DFT results

Formula	Symmetry	Case	Theory	Remark	Highest-frequency Γ mode without LO–TO splitting [1/cm]
trigonal MgHg2ZnTe4	P3m1	under +2.25% shear between [11-20] and [0001]	HSE06	without LO-TO splitting	261